{"formula": "MgCdHg3S5", "sg": "R3m", "case": "-1.5% biaxial strain in the (10-10) plane", "xc": "PET-MAD-S 1.6 (machine-learned potential)", "energy relative to the unstrained cell [meV/atom]": 2.121, "mean in-plane stress, positive in tension [GPa]": -0.940}
{"formula": "WV2C2Si", "sg": "P63/mmc", "case": "on the lattice of WTi2C2Si", "xc": "DFT (PBEsol)", "density of states within about 0.4 eV of the Fermi level [states/eV per atom]": 0.825}
{"formula": "ordered In0.5Ga0.5S", "sg": "Cm", "xc": "rev-vdW-DF2", "volume [Å³/atom]": 22.2}
{"formula": "Hf2CdN", "sg": "Cmcm", "xc": "DFT (PBEsol)", "energy of formation [eV/atom]": -1.02}
{"formula": "CsRbLi2Hg2S4", "sg": "Cmm2", "xc": "DFT (PBEsol)", "shear modulus (Hill average) [GPa]": 9.84, "Young's modulus (Hill average) [GPa]": 25.51, "Poisson's ratio (Hill average)": 0.297, "longitudinal speed of sound in a polycrystal [km/s]": 2.642, "transverse speed of sound in a polycrystal [km/s]": 1.420}
{"formula": "SrSn2S3", "sg": "P-3m1", "xc": "WC", "remark": "doubtful: it includes the strain energy of another functional's geometry", "energy of formation [eV/atom]": -1.01}
{"formula": "PdNi2AgIn2", "sg": "Cmmm", "xc": "hybrid DFT (HSE06)", "remark": "without LO-TO splitting", "top optical phonon [cm-1]": 239}
{"formula": "Ag2HgZrSTe3", "sg": "Cm", "xc": "hybrid DFT (HSE06)", "theoretical band gap [eV]": 0.80}